Calculated properties

(SiO2)0.747(SrO)0.2(La2O3)0.053 glass by r²SCAN+rVV10 (remark: a learned potential made the glass) → harmonic c_V at 500 K 0.715 J g⁻¹ K⁻¹, harmonic c_V at 600 K 0.755 J g⁻¹ K⁻¹
amorphous Ge56Ti44 oxide by r²SCAN+rVV10 (remark: a learned potential made the glass) → harmonic c_V at 500 K 0.688 J g⁻¹ K⁻¹, harmonic c_V at 600 K 0.717 J g⁻¹ K⁻¹
Ga28.57Zn14.29O57.14 glass (at.%) by r²SCAN+rVV10 (remark: a learned potential made the glass) → harmonic c_V at 100 K 0.217 J g⁻¹ K⁻¹, harmonic c_V at 150 K 0.316 J g⁻¹ K⁻¹, harmonic c_V at 200 K 0.392 J g⁻¹ K⁻¹, harmonic c_V at 250 K 0.450 J g⁻¹ K⁻¹, harmonic c_V at 300 K 0.492 J g⁻¹ K⁻¹, harmonic c_V at 400 K 0.548 J g⁻¹ K⁻¹
Ge28Si20Te30Se22 glass by r²SCAN+rVV10 (remark: a learned potential made the glass) → harmonic c_V at 500 K 0.297 J g⁻¹ K⁻¹, harmonic c_V at 600 K 0.300 J g⁻¹ K⁻¹
(TiO2)0.543(WO3)0.234(SiO2)0.16(Nb2O5)0.064 glass by r²SCAN+rVV10 (remark: a learned potential made the glass) → harmonic c_V at 500 K 0.604 J g⁻¹ K⁻¹, harmonic c_V at 600 K 0.630 J g⁻¹ K⁻¹
Si0.71La0.21B0.08O0.459N0.931 glass by r²SCAN+rVV10 (remark: a learned potential made the glass) → harmonic c_V at 100 K 0.175 J g⁻¹ K⁻¹, harmonic c_V at 150 K 0.279 J g⁻¹ K⁻¹, harmonic c_V at 200 K 0.371 J g⁻¹ K⁻¹, harmonic c_V at 250 K 0.449 J g⁻¹ K⁻¹, harmonic c_V at 300 K 0.515 J g⁻¹ K⁻¹, harmonic c_V at 400 K 0.612 J g⁻¹ K⁻¹
amorphous Si88Al12 oxynitride with 37% N by r²SCAN+rVV10 (remark: a learned potential made the glass) → harmonic c_V at 100 K 0.211 J g⁻¹ K⁻¹, harmonic c_V at 150 K 0.365 J g⁻¹ K⁻¹, harmonic c_V at 200 K 0.502 J g⁻¹ K⁻¹, harmonic c_V at 250 K 0.620 J g⁻¹ K⁻¹, harmonic c_V at 300 K 0.719 J g⁻¹ K⁻¹, harmonic c_V at 400 K 0.869 J g⁻¹ K⁻¹
(Nb2O5)0.527(TiO2)0.473 glass by r²SCAN+rVV10 (remark: a learned potential made the glass) → harmonic c_V at 100 K 0.210 J g⁻¹ K⁻¹, harmonic c_V at 150 K 0.324 J g⁻¹ K⁻¹, harmonic c_V at 200 K 0.412 J g⁻¹ K⁻¹, harmonic c_V at 250 K 0.478 J g⁻¹ K⁻¹, harmonic c_V at 300 K 0.528 J g⁻¹ K⁻¹, harmonic c_V at 400 K 0.592 J g⁻¹ K⁻¹